First-principles data

formula & system & method & result \\
\hline
gaseous SbMe2(SiMe3) & - & PBE0-D3(BJ) & distance from the central Sb to the ligand C atom 2.168 angstrom; distance from the central Sb to the ligand Si atom 2.582 angstrom; intrinsic atomic orbital charge on the central Sb 0.42 e; Q$_{Bader}$ of the central Sb 0.59 e \\
gaseous SbEtCl2 & - & PBE0-D3(BJ) & distance from the central Sb to the ligand C atom 2.154 angstrom; distance from the central Sb to the ligand Cl atom 2.353 angstrom; intrinsic atomic orbital charge on the central Sb 0.96 e; Q$_{Bader}$ of the central Sb 1.40 e \\
gaseous SbEt⁻ & doublet, anion of: ethylantimony & ωB97X-D3(BJ) & distance from central Sb to ligand C 2.202 angstrom \\
gaseous SbMe2I & - & PBE0-D3(BJ) & distance from the central Sb to the ligand C atom 2.150 angstrom; distance from the central Sb to the ligand I atom 2.735 angstrom; intrinsic atomic orbital charge on the central Sb 0.72 e; Q$_{Bader}$ of the central Sb 1.07 e \\
gaseous Sb(nPr)Cl2 & - & PBE0-D3(BJ) & distance from the central Sb to the ligand C atom 2.156 angstrom; distance from the central Sb to the ligand Cl atom 2.355 angstrom; intrinsic atomic orbital charge on the central Sb 0.95 e; Q$_{Bader}$ of the central Sb 1.40 e \\
gaseous Sb(CF3)2 & name: bis(trifluoromethyl)antimony & ωB97X-D3(BJ) & distance from central Sb to ligand C 2.204 angstrom; angle between two Sb–C bonds 92 ° \\
gaseous SbEt & name: ethylantimony & ωB97X-D3(BJ) & distance from central Sb to ligand C 2.158 angstrom \\
gaseous SbPhCl2⁻ & doublet, anion of: dichloro(phenyl)antimony & ωB97X-D3(BJ) & distance from central Sb to ligand C 2.163 angstrom; distance from central Sb to ligand Cl 2.611 angstrom; carbon–antimony–chlorine angle 91 °; angle between two Sb–Cl bonds 178 ° \\
gaseous SbEt3 & - & PBE0-D3(BJ) & distance from the central Sb to the ligand C atom 2.174 angstrom; intrinsic atomic orbital charge on the central Sb 0.68 e; Q$_{Bader}$ of the central Sb 1.02 e \\
gaseous Sb(CF3)⁻ & doublet, anion of: (trifluoromethyl)antimony & ωB97X-D3(BJ) & Sb-C internuclear distance 2.216 angstrom \\
gaseous Sb(iPr)Cl2⁺ & doublet, cation of: dichloro(isopropyl)antimony & ωB97X-D3(BJ) & distance from central Sb to ligand C 2.360 angstrom; distance from central Sb to ligand Cl 2.268 angstrom; smallest C–Sb–Cl valence angle 100 °; largest angle subtended at Sb by C and Cl 103 °; angle between two Sb–Cl bonds 100 ° \\
gaseous SbMe3⁺ & doublet, cation of: trimethylantimony & ωB97X-D3(BJ) & distance from central Sb to ligand C 2.101 angstrom; angle between two Sb–C bonds 109 ° \\
gaseous SbMe2(SMe) & - & PBE0-D3(BJ) & distance from the central Sb to the ligand C atom 2.150 angstrom; distance from the central Sb to the ligand S atom 2.423 angstrom; intrinsic atomic orbital charge on the central Sb 0.72 e; Q$_{Bader}$ of the central Sb 1.10 e \\